Computed values

GaAs, Ta_i by DD-RSH-CAM (remark: a lower state may be missing; spin-orbit coupling matters here, and is left out; less sure for a partly filled d or f shell; this method missed its lab check) -> charge-state transition level (2+/1+) referenced to the VBM 0.92 eV, charge-state transition level (2+/1+) under the CBM 0.66 eV, charge-state transition level (1+/0) referenced to the VBM 1.30 eV, charge-state transition level (1+/0) under the CBM 0.28 eV
S on Pd's site in free-standing monolayer PdS2 (pentagonal) by r2SCAN+rVV10 (remark: such values missed their lab check) -> charge-state transition level (1+/0) referenced to the VBM -0.32 eV, charge-state transition level (1+/0) under the CBM 1.76 eV, vacuum-aligned ε(+1/0) -6.08 eV, charge-state transition level (0/1-) referenced to the VBM 1.93 eV, charge-state transition level (0/1-) under the CBM -0.50 eV, vacuum-aligned ε(0/-1) -3.82 eV
interstitial O in non-crystalline In-Ga oxide of metal ratio In:Ga = 1:1, mean over sites by DFT-r2SCAN (remark: a learned potential made the glass; not checked against measurements, and a related check on crystals missed) -> charge-state transition level (0/2-) referenced to the VBM 0.79 eV
Ru atom dissolved interstitially in amorphous Si2N2O, mean over cells' lowest sites by DFT-r2SCAN (remark: not checked against measurements; a learned potential made the glass; the guest binds to a flaw of the glass in some cells; inside a band) -> charge-state transition level (3+/2+) referenced to the VBM -1.03 eV
substitutional O2 on the S site in freestanding single-layer 1T-HfS2 by rev-vdW-DF2 (remark: the same atoms are lower as another defect; such values missed their lab check) -> charge-state transition level (2+/0) referenced to the VBM -0.51 eV, charge-state transition level (2+/0) under the CBM 1.73 eV, vacuum-aligned ε(+2/0) -7.03 eV
4H-SiC (P63mc), Ta_i, net spin 1 μB at charge 0 and 0 μB at charge -1 by DFT-HSE06 -> charge-state transition level (0/1-) referenced to the VBM 2.75 eV, charge-state transition level (0/1-) under the CBM 0.39 eV
3R-MoS2 (R3m), Ga_Mo by r2SCAN+rVV10 with HSE06 band edges (remark: a charge may not be stable; an unsure finite-size correction; this method missed its lab check) -> charge-state transition level (2-/3-) referenced to the VBM 1.33 eV, charge-state transition level (2-/3-) under the CBM 0.09 eV
monoclinic HfO2 (P21/c), B_Hf, net spin 1 μB at charge 0 and 0 μB at charge -1 by HISS (remark: it has rearranged away from the named sites; this method missed its lab check) -> charge-state transition level (0/1-) referenced to the VBM 1.36 eV, charge-state transition level (0/1-) under the CBM 5.22 eV
ZnO, nearest-neighbor V_O–V_Zn pair, in its lowest form at each charge by HSEsol (remark: one charge would lose its carrier to a band; not checked against measurements) -> charge-state transition level (2+/1+) referenced to the VBM -0.05 eV, shift per unit pressure of the (+2/+1) defect level measured from the valence band edge, ET − EV -24 meV/GPa, pressure coefficient of the (+2/+1) transition level relative to the conduction band, as depth below the CBM 39 meV/GPa
alpha-GeTe, In_Ge by r2SCAN+rVV10 with HSE06 band edges (remark: spin-orbit coupling matters here, and is left out; this method missed its lab check) -> charge-state transition level (0/1-) referenced to the VBM 0.09 eV, charge-state transition level (0/1-) under the CBM 0.63 eV
CaF2 (Fm-3m), O on F's site next to interstitial H, in its lowest form at each charge by DD-r2SCAN (remark: not checked against measurements) -> charge-state transition level (1+/0) referenced to the VBM 4.26 eV, shift per unit pressure of the (+1/0) defect level measured from the valence band edge, ET − EV -21 meV/GPa, pressure coefficient of the (+1/0) transition level relative to the conduction band, as depth below the CBM 92 meV/GPa
a vacancy of Se beside a vacancy of Se in the same plane in free-standing monolayer 1T-PtSe2 by r2SCAN+rVV10 (remark: an unsure charge correction; such values missed their lab check) -> charge-state transition level (2+/1+) referenced to the VBM -0.56 eV, charge-state transition level (2+/1+) under the CBM 2.13 eV, vacuum-aligned ε(+2/+1) -6.51 eV
beta-Si3N4, nearest-neighbor B_Si–H_i pair, net spin 1 μB at charge -1 and 0 μB at charge -2, in a metastable form at charge -1 by DFT-HSE06 (remark: it has rearranged away from the named sites; one charge is never the lowest (negative U); the pair isn't bound at some charges) -> charge-state transition level (1-/2-) referenced to the VBM 2.15 eV, charge-state transition level (1-/2-) under the CBM 3.62 eV
interstitial chromium within the layer of free-standing single-layer 2H-WSe2 by rev-vdW-DF2 (remark: the same atoms are lower as another defect; such values missed their lab check) -> charge-state transition level (2+/1+) referenced to the VBM -0.25 eV, charge-state transition level (2+/1+) under the CBM 1.85 eV, vacuum-aligned ε(+2/+1) -5.57 eV, charge-state transition level (1+/0) referenced to the VBM 0.66 eV, charge-state transition level (1+/0) under the CBM 0.94 eV, vacuum-aligned ε(+1/0) -4.66 eV
beta-Ga2O3 (C2/m), nearest-neighbor H_i–H_i pair, in its lowest form at each charge by DFT-HSE06 (remark: the pair may not be bound; not checked against measurements) -> charge-state transition level (2+/0) referenced to the VBM 3.87 eV, shift per unit pressure of the (+2/0) defect level measured from the valence band edge, ET − EV 2 meV/GPa, pressure coefficient of the (+2/0) transition level relative to the conduction band, as depth below the CBM 45 meV/GPa
ordered PbZr0.5Ti0.5O3 (R3m), N_i by r2SCAN with HSE06 band edges (remark: a lower state may be missing; the guest may have taken a host atom's site; the host's gap is unsure) -> charge-state transition level (1-/3-) referenced to the VBM 2.48 eV, charge-state transition level (1-/3-) under the CBM 1.39 eV
GaN, nearest-neighbor Ge_Ga–V_N pair, in its lowest form at each charge by DD-r2SCAN (remark: not checked against measurements) -> charge-state transition level (1+/0) referenced to the VBM 2.79 eV, shift per unit pressure of the (+1/0) defect level measured from the valence band edge, ET − EV -2 meV/GPa, pressure coefficient of the (+1/0) transition level relative to the conduction band, as depth below the CBM 39 meV/GPa
Re on W's site in free-standing monolayer 2H-WTe2 by DFT-HSE06 (remark: such values missed their lab check) -> charge-state transition level (1+/0) referenced to the VBM 0.76 eV, charge-state transition level (1+/0) under the CBM 0.77 eV, vacuum-aligned ε(+1/0) -4.24 eV, charge-state transition level (0/1-) referenced to the VBM 1.36 eV, charge-state transition level (0/1-) under the CBM 0.16 eV, vacuum-aligned ε(0/-1) -3.63 eV
ZrO2 (Pca21), Ar_i by G0W0 from r2SCAN + r2SCAN relaxation energies (remark: the carriers may be the host's own; a lower state may be missing; the host's gap may be too narrow; the carriers probably lie mostly on the host's atoms; the guest may have taken a host atom's site; not converged with the cell's size; not checked against measurements) -> charge-state transition level (2+/0) referenced to the VBM 1.69 eV
ZnInGaO4 (R3m), Fe_i by r2SCAN with HSE06 band edges (remark: a lower state may be missing; the guest may have taken a host atom's site; less sure for a partly filled d or f shell; an unsure finite-size correction; the host's gap may be too narrow) -> charge-state transition level (3+/2+) referenced to the VBM 2.16 eV, charge-state transition level (3+/2+) under the CBM 0.87 eV
InN, H_N by HSE06 + a hydrogenic model with r2SCAN's band mass (remark: an unsure finite-size correction; this method missed its lab check) -> charge-state transition level (2+/1+) referenced to the VBM 0.66 eV, charge-state transition level (2+/1+) under the CBM 0.02 eV, charge-state transition level (1+/0) referenced to the VBM 0.68 eV, charge-state transition level (1+/0) under the CBM 0.00 eV
Se_ad on free-standing ML InSe by r2SCAN+rVV10 (remark: the same atoms are lower as another defect; such values missed their lab check) -> charge-state transition level (2+/1+) referenced to the VBM -0.81 eV, charge-state transition level (2+/1+) under the CBM 2.88 eV, vacuum-aligned ε(+2/+1) -7.08 eV, charge-state transition level (1+/0) referenced to the VBM 0.00 eV, charge-state transition level (1+/0) under the CBM 2.08 eV, vacuum-aligned ε(+1/0) -6.27 eV
sinoite (Si2ON2), Cr_Si by G0W0 from r2SCAN + r2SCAN relaxation energies (remark: less sure for a partly filled d or f shell; a charge may not be stable; the carriers may be the host's own; the host's gap may be too narrow; not converged with the cell's size; not checked against measurements) -> charge-state transition level (2+/1+) referenced to the VBM 0.38 eV
an extra Co atom in hydrogenated amorphous silicon nitride (SiN:H) with 20% H, mean over cells' lowest sites by HSE06 on r2SCAN geometries (remark: not checked against measurements; the glass is a bond-switching model; this method may prefer other sites) -> charge-state transition level (0/1-) referenced to the VBM 2.99 eV